Simulation summary

Formula & Symmetry & System & Functional & Result \\
\hline
Sr$_2$Ca(BO$_3$)$_2$ & No. 12 & - & DFT-HSE06 & ΔE$_f$ -3.0 eV atom⁻¹ \\
BiSe & No. 166 & (0001) surface plane & r2SCAN+D4 & surface energy γ 0.2 J m⁻² \\
Cs$_2$Pt$_3$In$_4$Sb & No. 166 & - & r2SCAN+rVV10 & net spin moment 0.0 μ_B/atom \\
Sc$_2$MoO$_6$ & No. 136 & - & DFT-HSE06 & calculated bandgap 3.2 eV \\
KCuIn$_2$Se$_4$ & No. 121 & - & r2SCAN+rVV10 & density 4.64 g cm⁻³; decomposition energy (negative if stable) 159 meV atom⁻¹; cohesive energy 3.30 eV atom⁻¹ \\
TaVC$_2$ & No. 166 & - & DFT-r2SCAN & rigidity modulus 223 GPa; modulus of elasticity 533 GPa \\
Ba$_2$As$_2$O$_7$ & No. 15 & - & DFT-HSE06 & mean atomic volume 16 Å^3/atom \\
ThPt3 & Pm-3m & (221) surface & DFT-r2SCAN & work function 3.8 eV \\